1. NbO2Br (space group Pmn21, orthorhombic): r2SCAN+rVV10 net magnetic moment μ 0.0 μB/atom
2. La5Tl2 (space group I4/mmm): PBE net magnetic moment μ 0.0 μB/atom
3. ZnCuNi (space group Imm2, orthorhombic): r2SCAN net magnetic moment μ 0.0 μB/atom
4. YNi2 (space group Fd-3m): r2SCAN net magnetic moment μ 0.0 μB/atom
5. GeSiS3 (space group P21/c): r2SCAN+rVV10 net magnetic moment μ 0.0 μB/atom
6. MnNdPO (space group P4/nmm, tetragonal): r2SCAN (remark: 4f moments left out) net magnetic moment μ 0.0 μB/atom
7. CsAuI4O12 (space group C2, monoclinic): PBEsol net magnetic moment μ 0.0 μB/atom
8. TlLi6SbO6 (space group R-3m, rhombohedral): r2SCAN net magnetic moment μ 0.0 μB/atom
9. LaBiOS2 (space group P4/nmm): r2SCAN+rVV10 net magnetic moment μ 0.0 μB/atom
10. Tl2AlBO4 (space group R3): HSE06 net magnetic moment μ 0.0 μB/atom
11. ScLi3Br6 (space group C2, monoclinic): HSE06 net magnetic moment μ 0.0 μB/atom
12. Dy5Pd2In (space group P4/mmm): r2SCAN (remark: 4f moments left out; the magnetic order is undecided) net magnetic moment μ 0.3 μB/atom
13. heazlewoodite (Ni3S2): PBE net magnetic moment μ 0.0 μB/atom
14. LuAuIn (space group P-62m): r2SCAN+rVV10 net magnetic moment μ 0.0 μB/atom
15. SnIrSc (space group P-62m, hexagonal): r2SCAN net magnetic moment μ 0.0 μB/atom
16. CdBiO2Br (space group Amm2, orthorhombic): HSE06+D3 net magnetic moment μ 0.0 μB/atom
17. WNa4O5 (space group C2/c, monoclinic): r2SCAN net magnetic moment μ 0.0 μB/atom
18. Ga2TeS2 (space group I41md, tetragonal): r2SCAN+rVV10 net magnetic moment μ 0.0 μB/atom
19. BaIr6B3 (space group P-6m2): r2SCAN net magnetic moment μ 0.0 μB/atom
20. PbErBiO4 (space group P42/m): r2SCAN (remark: 4f moments left out) net magnetic moment μ 0.0 μB/atom
21. InNi4Nd (space group F-43m, cubic): r2SCAN (remark: 4f moments left out) net magnetic moment μ 0.0 μB/atom
22. CoRhO4H2 (space group Pm, monoclinic): r2SCAN+rVV10 net magnetic moment μ 0.0 μB/atom
23. Ti4GaC3 (space group P63/mmc): r2SCAN net magnetic moment μ 0.0 μB/atom
24. rocksalt CaPo: r2SCAN+rVV10 net magnetic moment μ 0.0 μB/atom
25. AuKH2 (space group P4/mmm, tetragonal): r2SCAN net magnetic moment μ 0.0 μB/atom
26. LuNi3Ru3P4 (space group Pm): PBEsol net magnetic moment μ 0.0 μB/atom
27. SnS2 (space group Fd-3m, cubic): HSE06+D3 net magnetic moment μ 0.0 μB/atom
28. Mg3H (space group P63/m, hexagonal): r2SCAN net magnetic moment μ 0.0 μB/atom
29. GaAcSi (space group P-6m2, hexagonal): r2SCAN net magnetic moment μ 0.0 μB/atom
30. TlPdGd (space group P-62m, hexagonal): r2SCAN net magnetic moment μ 2.5 μB/atom
31. SrIr2Al2 (space group P4/nmm): r2SCAN net magnetic moment μ 0.0 μB/atom
32. GeO2 (space group Pnma): r2SCAN net magnetic moment μ 0.0 μB/atom